Simulation summary

With r2SCAN, we obtain for Pt2Th (space group I4/mmm, tetragonal) a nearest-neighbour Pt–Pt distance of 2.87 Å and a shortest Th–Pt bond length of 2.97 Å.
With r2SCAN, we obtain for CuO (space group I4/m) a shortest Cu–O bond length of 1.94 Å.
Calculations on NbWSe4 (space group P-6m2) with r2SCAN+rVV10 yield a shortest W–Se bond length of 2.55 Å and a shortest Nb–Se bond length of 2.59 Å.
Calculations on Be22Re (space group Fd-3m, cubic) with r2SCAN yield a nearest-neighbour Be–Be distance of 2.03 Å and a shortest Re–Be bond length of 2.49 Å.
Calculations on Sr6InAl2 (space group Immm) with r2SCAN yield a nearest-neighbour Al–Al distance of 2.58 Å, a shortest Sr–Al bond length of 3.37 Å and a shortest Sr–In bond length of 3.61 Å.
With r2SCAN, we obtain for Pd5Mn2Sc (space group I4/mmm, tetragonal) a shortest Mn–Pd bond length of 2.68 Å, a nearest-neighbour Pd–Pd distance of 2.83 Å and a shortest Sc–Pd bond length of 2.83 Å.
Calculations on Mn8Sr13O30 (space group P-1, triclinic) with r2SCAN+U yield a shortest Mn–O bond length of 1.81 Å and a shortest Sr–O bond length of 2.41 Å.
Calculations on Fr3NaBr4 (space group Cmmm) with r2SCAN+rVV10 yield a shortest Na–Br bond length of 3.07 Å and a shortest Fr–Br bond length of 3.54 Å.
Calculations on SnCr2Rb2Se6 (space group C2/m, monoclinic) with r2SCAN+rVV10 yield a shortest Cr–Se bond length of 2.55 Å, a shortest Sn–Se bond length of 2.70 Å and a shortest Rb–Se bond length of 3.37 Å.
With r2SCAN, we obtain for Al2NiMn (space group P4/mmm, tetragonal) a shortest Mn–Al bond length of 2.55 Å and a shortest Ni–Al bond length of 2.55 Å.
Calculations on BiAg7F12 (space group R-3, rhombohedral) with r2SCAN yield a shortest Ag–F bond length of 2.16 Å and a shortest Bi–F bond length of 2.27 Å.
Calculations on Ag2MgSr8 (space group C2/m, monoclinic) with r2SCAN yield a shortest Sr–Ag bond length of 3.37 Å and a shortest Sr–Mg bond length of 3.64 Å.